Computed values

Task: estimate the r2SCAN+rVV10 result for the reaction Si-H + H2 → Si-H + H2 of one molecule with one Si-H bond in hydrogenated amorphous silicon carbide (a-SiC:H, 42 at.% H, Si40C44H60 cell) (at one 1.48 Å bond picked as typical, with the attacked Si bonded to H at 1.48, C at 1.84, C at 1.88 and C at 1.95 Å, and the leaving H to 1 Si, with the molecule beside it, before it reacts) (remark: the glass is a bond-switching model).
Answer: Bader charge of the attacked Si 2.71 e, Bader charge of the leaving H -0.67 e, Bader charge of the molecule's attacking H 0.01 e and Bader charge of the transferred H -0.03 e

Q: What does r2SCAN+rVV10 give for the reaction Si-O + HCl → Si-Cl + H-O of one molecule with one Si-O bond in porous OSG (SiCOH) network of composition Si27C18O45H54 with three Si atoms for every two methyl groups (at one 1.62 Å bond picked as typical, with the attacked Si bonded to 3 O and 1 C, and the leaving O to 2 Si at an angle of 150° to the bond, before the molecule comes) (remark: the glass is a bond-switching model)?
A: The Bader charge of the attacked Si is 3.16 e and the Bader charge of the leaving O is -1.64 e.

Q: What does r2SCAN+rVV10 give for the reaction Si-O + H2 → Si-H + H-O of one molecule with one Si-O bond in amorphous SiO2 with one OH group to six Si (modelled as Si36O75H6) (at one 1.63 Å bond picked for a low product, with the attacked Si bonded to 4 O, and the leaving O to 2 Si at an angle of 125° to the bond, with the molecule beside it, before it reacts) (remark: the glass is a bond-switching model)?
A: The Bader charge of the attacked Si is 3.26 e, the Bader charge of the leaving O is -1.64 e, the Bader charge of the molecule's attacking H is 0.05 e and the Bader charge of the transferred H is -0.05 e.

Task: estimate the r2SCAN+rVV10 result for the reaction Si-O + HF → Si-F + H-O of one molecule with one Si-O bond in amorphous SiO2 of low density (at one 1.61 Å bond picked for a low transition state, with the attacked Si bonded to 4 O, and the leaving O to 2 Si at an angle of 125° to the bond, before the molecule comes) (remark: the glass is a bond-switching model).
Answer: Bader charge of the attacked Si 3.26 e and Bader charge of the leaving O -1.62 e